Computed values

Calculations on a cluster of 2 Rh atoms on pristine, unpassivated wurtzite ZnO(101̄0) (lowest-energy structure found, unreacted with the surface) with HSE06+D3(BJ)//r2SCAN+rVV10 (remark: the same calculation in r2SCAN+rVV10 missed its lab check; rests on an intact structure that is metastable against reacting with the surface) yield a binding energy per atom against isolated adatoms (positive if bound) of 0.63 eV, an energy to detach one atom as an isolated adatom of 1.26 eV and a binding energy per atom against free atoms (positive if bound) of 2.62 eV. Calculations on a surface F atom (bonded to 3 Al; 2.3 Å below the surface's top heavy atom; one of 7 alike) of fluorinated α-Al2O3(0001), with 5.1 terminal F and 5.1 bridging F per nm² with HSE06 ΔSCF on r2SCAN+rVV10 geometries (remark: its lab check passed, but had no case like this) yield a core-level F 1s binding energy (from the vacuum level, calibrated to one measured line) of 695.47 eV. Calculations on the gas-phase dissociation GeHEt → GeH + C2H5 with B2GP-PLYP-D3(BJ)//ωB97X-D3(BJ) (remark: not checked against measurements) yield a bond dissociation energy at 0 K of 2.51 eV. Calculations on the gas-phase abstraction Ru(C6H6)(chd) + NH2 → Ru(cyclo[CH2CHCHCHCHCH])(C6H6) + NH3 (chd: 1,3-cyclohexadiene) with transition-state theory with Eckart tunneling on ωB97M-V//ωB97X-D3(BJ) (remark: not checked against measurements) yield a log10 of the reaction probability per collision (100 °C, high-pressure limit) of -6.1, a log10 of the reaction probability per collision (200 °C, high-pressure limit) of -5.8, a log10 of the reaction probability per collision (300 °C, high-pressure limit) of -5.6 and a log10 of the reaction probability per collision (400 °C, high-pressure limit) of -5.4. With hybrid DFT (HSE06), we obtain for a Bᵢ center in WO₃ in #14 (remark: a lower state may be missing; a further charge may be stable; this method missed its lab check) a highest stable charge of 3 e and a lowest stable charge of 0.00 e. Calculations on gaseous IrCp(PMe3) (name: (cyclopentadienyl)(trimethylphosphine)iridium) with binary-encounter-Bethe (BEB) theory on Hartree-Fock orbitals with an ωB97M-V threshold (remark: not checked against measurements; Hartree-Fock's electronic state may differ from DFT's) yield an electron-impact ionization rate coefficient (Maxwellian electrons, kT = 2 eV) of 2.3e-15 m³/s, an electron-impact ionization rate coefficient (Maxwellian electrons, kT = 3 eV) of 1.1e-14 m³/s, an electron-impact ionization rate coefficient (Maxwellian electrons, kT = 5 eV) of 5.4e-14 m³/s and an electron-impact ionization rate coefficient (Maxwellian electrons, kT = 10 eV) of 2.3e-13 m³/s. With HSE06 on r2SCAN geometries, we obtain for a Ga atom (bonded to 4 O; 2.37 Å from the defect) at interstitial H (charge -1; as a hydroxyl; nearest metals Ga at 2.4 Å, Ga at 2.5 Å, Zn at 2.5 Å, Zn at 2.7 Å and In at 2.9 Å) in underdense amorphous InGaZnO₄ of density 5.53 g/cm³ (remark: such values missed their lab check; a learned potential made the glass; metals trap two of the electrons, and in HSE06 such forms are almost never as stable as charge +1; includes a lasting rearrangement of the glass) a quadrupole coupling C_Q of ⁷¹Ga of -17.4 MHz. With RPBE on rescaled r2SCAN geometries, we obtain for cleavage fracture on a (0001) plane decorated with Cu_Ru substitutional defects in Ru in #194 (Γ_Cu = 3.95 nm⁻² (1 per 4 primitive 2D cells), cell charge q = 0, cleaved between atomic planes spaced by 2.13 Å) (remark: not checked against measurements) a relaxed work of separation (both faces together) of 4.26 J/m².